Computed values

1. Li4P2S6 (space group P-3m1): r2SCAN highest phonon frequency ω_max 612 cm^-1, DOS-weighted average phonon frequency ω_av 270 cm^-1, Debye temperature from the mean phonon frequency 518 K, widest gap in the phonon density of states 74 cm^-1, ZPVE 50.3 meV/atom, specific heat at constant volume at 298 K 0.904 J g⁻¹ K⁻¹
2. CuGaBrCl3 (space group P1): r²SCAN+rVV10 highest phonon frequency ω_max 378 cm^-1, highest Γ-point LO phonon wavenumber 378 cm^-1, DOS-weighted average phonon frequency ω_av 160 cm^-1, Debye temperature from the mean phonon frequency 307 K, widest gap in the phonon density of states 64 cm^-1, ZPVE 29.8 meV/atom
3. Li2CrCl4 (lithium chromium chloride) (space group C2/m): r²SCAN+U highest phonon frequency ω_max 361 cm^-1, highest Γ-point LO phonon wavenumber 361 cm^-1, DOS-weighted average phonon frequency ω_av 181 cm^-1, Debye temperature from the mean phonon frequency 346 K, widest gap in the phonon density of states 0 cm^-1, ZPVE 33.6 meV/atom
4. Na2PdH4 (sodium palladium hydride) (space group I4/mmm): r2SCAN highest phonon frequency ω_max 1918 cm^-1, DOS-weighted average phonon frequency ω_av 655 cm^-1, Debye temperature from the mean phonon frequency 1257 K, widest gap in the phonon density of states 671 cm^-1, ZPVE 121.9 meV/atom, specific heat at constant volume at 298 K 0.652 J g⁻¹ K⁻¹
5. Rb2In2As2O (space group C2/m): r²SCAN+rVV10 highest phonon frequency ω_max 661 cm^-1, highest Γ-point LO phonon wavenumber 661 cm^-1, DOS-weighted average phonon frequency ω_av 143 cm^-1, Debye temperature from the mean phonon frequency 274 K, widest gap in the phonon density of states 356 cm^-1, ZPVE 26.6 meV/atom
6. Li4SrBi2 (space group R-3m): r2SCAN highest phonon frequency ω_max 388 cm^-1, highest Γ-point LO phonon wavenumber 372 cm^-1, DOS-weighted average phonon frequency ω_av 191 cm^-1, Debye temperature from the mean phonon frequency 367 K, widest gap in the phonon density of states 24 cm^-1, ZPVE 35.6 meV/atom
7. double perovskite Sr2MnUO6: r²SCAN+U highest phonon frequency ω_max 692 cm^-1, DOS-weighted average phonon frequency ω_av 275 cm^-1, Debye temperature from the mean phonon frequency 527 K, widest gap in the phonon density of states 34 cm^-1, ZPVE 51.1 meV/atom, specific heat at constant volume at 298 K 0.373 J g⁻¹ K⁻¹
8. RbPt2S3 (rubidium platinum sulfide) (space group R-3m): r2SCAN highest phonon frequency ω_max 366 cm^-1, DOS-weighted average phonon frequency ω_av 202 cm^-1, Debye temperature from the mean phonon frequency 387 K, widest gap in the phonon density of states 83 cm^-1, ZPVE 37.5 meV/atom, specific heat at constant volume at 298 K 0.237 J g⁻¹ K⁻¹
9. Zn3MnS4 (space group P3m1): r2SCAN highest phonon frequency ω_max 345 cm^-1, DOS-weighted average phonon frequency ω_av 210 cm^-1, Debye temperature from the mean phonon frequency 403 K, widest gap in the phonon density of states 63 cm^-1, ZPVE 39.1 meV/atom, specific heat at constant volume at 298 K 0.476 J g⁻¹ K⁻¹